Calculated properties

Crystal, Space group, System, Functional, Remark, Net moment [μB/atom]
(001)-oriented CoRh surface, #10, 18.9 Å thin film, DFT-LDA, -, 0.9
(112̄0)-oriented CoY₂MgO₆ surface, #148, 8.1 Å thin film, DFT (PBEsol), -, 0.2
Co₂TeO₃Cl₂, #11, "two-dimensional crystal, 1-layer", DFT (r2SCAN), -, 0.8
NpB₁₂, #225, -, DFT (r2SCAN), -, 0.3
Ga₂ZnMn₅, #139, -, DFT (PBEsol), doubtful, 0.8
(112̄0)-oriented Sn₂AgAuCo surface, #156, 8.7 Å thin film, vdW-DF2, -, 0.0
AgP₂VS₆, #13, -, rVV10, not the ground state, 0.2
(110)-oriented V₂HfO₆ surface, #12, 6.5 Å thin film, DFT (PBEsol), -, 0.2
(0001)-oriented hcp Co surface, #194, 9.9 Å thin film, LDA (VWN), -, 1.6
Fe₄YGe₂, -, "thin (100)-oriented layer, thickness ≈ 7 Å, Si substituted for the outermost Ge", BEEF-vdW, -, 0.7
MnGe2, I4/mcm, "(100) surface, 11.7 Å film", DFT-LDA, -, 0.8
Fe3Co5, P3m1, "(11-20) surface, 6.1 Å film", hybrid DFT (HSE06), "doubtful: the cells may differ in a second way, such as a distortion that only some of them made, so their differences needn't come from the stated change", 2.3
(101̄0)-oriented CoRh₂ surface, #164, 9.1 Å thin film, DFT (r2SCAN), -, 0.9
NiCu₃RuCoW₂, #12, -, HSEsol, -, 0.5
(100)-oriented NiPdCo₂ surface, #119, 5.4 Å thin film, DFT (PBEsol), -, 1.2
Mn2Ge, -, "(10-10) film, about 14 Å thick", BEEF-vdW, -, 1.6
Ni₂PdFeB₂, #42, -, DFT (r2SCAN), -, 0.5
Mn₁₀B₄GaGe, #97, -, DFT (PBEsol), -, 0.9
CrMnIrSi, -, "(110) film, about 8 Å thick, with Nb for the outermost Cr", DFT (r2SCAN), doubtful, 0.4
Ni₆PdFe₃, #11, -, DFT (r2SCAN), -, 1.4
DyMoB4, Pbam, "(010) surface, 5.8 Å film", DFT (PBEsol), -, 0.8
GdFeC2, Amm2, -, DFT (PBEsol), doubtful, 1.5
Hf₆Sb₂As, -, "thin (101̄0)-oriented layer, about 13 Å thick, orientation given in the ordered crystal's axes, with titanium in place of the outermost hafnium", DFT (r2SCAN), -, 0.3
B2 GdAl, Pm-3m, -, DFT (r2SCAN), -, 3.6
MnAuCuAl, F-43m, -, DFT (r2SCAN), -, 1.0
FePt4Pd4, I4/mmm, "(110) surface, 17.4 Å film", DFT (r2SCAN), -, 0.7
PdMnP, #129, -, optB88-vdW, -, 0.6
Al₃CuNiCo, #99, -, PBEsol+SOC, -, 0.1
Ru₂PuSi₂, #139, -, r2SCAN+SOC, -, 1.0
(001)-oriented CuSr₂P₂O₈ surface, #12, 6.3 Å thin film, PBEsol+SOC, not the ground state, 0.1
Rb4IrO4, C2/m, "(010) surface, 12.9 Å film", HSE03, -, 0.3
(110)-oriented CrScO₄ surface, #141, 7.2 Å thin film, DFT (r2SCAN), -, 0.2